Calculated properties

| crystal | symmetry | system | method | remark | work function [eV] | experiment |
|---|---|---|---|---|---|---|
| nickel sulfide (NiS) | Fm-3m | (001) facet, film 18.6 angstroms in thickness | LDA | - | 5.41 | - |
| (11-20)-oriented HfSiC₂ surface | P3m1 | film 5.0 angstroms in thickness | PBE | - | 3.57 | - |
| (010)-oriented Ta₃CN₂ surface | Amm2 | film 18.3 angstroms in thickness | PBEsol | - | 4.48 | - |
| lithium cobalt oxide (LiCoO₂) | P6₃mc | (11-20) facet, film 4.3 angstroms in thickness | WC | - | 4.54 | LiCoO2 (R-3m): work function 4.36 eV (p-type) |
| titanium cobalt silicide (TiCoSi) | Pnma | (001) facet, film 3.4 angstroms in thickness | PBE | - | 3.90 | - |
| PdAu intermetallic | P-6m2 | (11-20) facet, film 7.0 angstroms in thickness | PBE | - | 5.00 | - |
| (001)-oriented MnP-type NiGe surface | - | film 8.6 angstroms in thickness | PBEsol | - | 4.56 | - |
| CaSr₃ intermetallic | - | (111)-cut slab, thickness ≈ 14 Å | PBE | - | 2.63 | - |
| RuCo₂ intermetallic | P-3m1 | (0001) facet, film 18.3 angstroms in thickness | PBEsol | not the ground state | 5.05 | - |
| TiSnS4 | C2/m | sheet, 1 layer | optB88-vdW | - | 6.56 | - |
| NiAl₂ intermetallic | Immm | (001) facet, film 12.0 angstroms in thickness | PBE | - | 4.11 | - |
| 1T-TiSe2 | P-3m1 | sheet, 1 layer | rev-vdW-DF2 | doubtful | 5.48 | - |
| (001)-oriented C49-TiSi₂ surface | - | film 9.0 angstroms in thickness | PBEsol | - | 4.57 | TiSi2 (Fddd): work function 3.95 eV |
| Ti2CN | R-3m | (11-20) surface, 9.0 Å film | LDA | - | 3.74 | - |
| B2 RhAl | Pm-3m | (110) surface, 6.4 Å film | LDA | - | 4.85 | - |
| niobium tungsten selenide (NbWSe₄) | C2/m | nanosheet, number of layers: 1 | PBE+D3(BJ) | - | 5.33 | - |
| AuCuIn8 | C222 | (010) surface, 17.9 Å film | LDA | - | 3.99 | - |
| iridium oxide (IrO₂) | P4₂/mnm | (100) facet, film 4.5 angstroms in thickness | PBE | - | 6.06 | - |
| barium silicide (BaSi) | Cmcm | (100) facet, film 12.3 angstroms in thickness | LDA | - | 3.11 | - |
| (001)-oriented Nb surface | - | film 14.7 angstroms in thickness | PBEsol | - | 3.70 | work function 4.02 eV (bcc, single crystal, (001) face) |
| (100)-oriented PbSi₂Ge₃ surface | I-4m2 | film 8.2 angstroms in thickness | PBE | - | 4.55 | - |
| Pt3Hg | Pm-3m | (111) surface, 11.6 Å film | PBEsol | - | 5.32 | - |
| LiHg3 | - | (0001) film, about 7 Å thick | r2SCAN | - | 4.01 | - |
| (110)-oriented B2 AuMg surface | Pm-3m | film 18.4 angstroms in thickness | PBE+D3(BJ) | - | 4.13 | - |